DFT results

1. Fe5Co3(110) surface (Im-3m, #229): the study of adsorption in BEEF-vdW (on RPBE's structures) BEEF-vdW ensemble uncertainty in the O adsorption energy 0.21 eV
2. BaCrN2(001) surface (P4/nmm, #129), slab: large: the study of adsorption in BEEF-vdW (on RPBE's structures) BEEF-vdW ensemble uncertainty in the O adsorption energy 0.26 eV
3. Fe4CoAl2(11-20) surface (R-3m, #166): the study of adsorption in BEEF-vdW (on RPBE's structures) BEEF-vdW ensemble uncertainty in the O adsorption energy 0.37 eV
4. paramelaconite (Cu4O3), (112) slab: the study of adsorption in BEEF-vdW (on RPBE's structures) BEEF-vdW ensemble uncertainty in the O adsorption energy 0.28 eV, Bayesian error estimate for the OH adsorption energy (BEEF-vdW) 0.22 eV, Bayesian error estimate (BEEF-vdW) for the difference in oxygen and OH adsorption energies 0.16 eV
5. Ti3Tc2Ag(001) surface (P4/mmm, #123): the study of adsorption in BEEF-vdW (on RPBE's structures) BEEF-vdW ensemble uncertainty in the O adsorption energy 0.29 eV, Bayesian error estimate for the OOH adsorption energy (BEEF-vdW) 0.32 eV, Bayesian error estimate (BEEF-vdW) for the difference in oxygen and OOH adsorption energies 0.18 eV
6. SrAuGa6(001) surface (P4/mmm, #123), slab: large: the study of adsorption in BEEF-vdW (on RPBE's structures) BEEF-vdW ensemble uncertainty in the O adsorption energy 0.35 eV
7. YThN2 (P4/mmm), (110) surface: the study of adsorption in BEEF-vdW (on RPBE's structures) BEEF-vdW ensemble uncertainty in the O adsorption energy 0.46 eV
8. SrAg(101) surface (Pnma, #62): the study of adsorption in BEEF-vdW (on RPBE's structures) BEEF-vdW ensemble uncertainty in the O adsorption energy 0.55 eV, Bayesian error estimate for the OOH adsorption energy (BEEF-vdW) 0.40 eV, Bayesian error estimate (BEEF-vdW) for the difference in oxygen and OOH adsorption energies 0.29 eV
9. rock-salt lanthanum antimonide(100) surface, slab: large: the study of adsorption in BEEF-vdW (on RPBE's structures) BEEF-vdW ensemble uncertainty in the O adsorption energy 0.32 eV
10. Y8CN3 (R-3m), (0001) surface: the study of adsorption in BEEF-vdW (on RPBE's structures) BEEF-vdW ensemble uncertainty in the O adsorption energy 0.49 eV
11. Ti2Si(11-21) surface (P-62m, #189): the study of adsorption in BEEF-vdW (on RPBE's structures) BEEF-vdW ensemble uncertainty in the O adsorption energy 0.32 eV
12. Ti3Mn2Rh(11-20) surface (P-3m1, #164), slab: large: the study of adsorption in BEEF-vdW (on RPBE's structures) BEEF-vdW ensemble uncertainty in the O adsorption energy 0.24 eV
13. η-Fe5Si3(0001) surface: the study of adsorption in BEEF-vdW (on RPBE's structures) BEEF-vdW ensemble uncertainty in the O adsorption energy 0.23 eV
14. Nb3Se4(0001) surface (P6_3/m, #176), slab: large: the study of adsorption in BEEF-vdW (on RPBE's structures) BEEF-vdW ensemble uncertainty in the O adsorption energy 0.27 eV
15. ScRh2Sb(110) surface (Fm-3m, #225), slab: large: the study of adsorption in BEEF-vdW (on RPBE's structures) BEEF-vdW ensemble uncertainty in the O adsorption energy 0.37 eV
16. Mn3Fe(110) surface (Pmmm, #47): the study of adsorption in BEEF-vdW (on RPBE's structures) BEEF-vdW ensemble uncertainty in the O adsorption energy 0.35 eV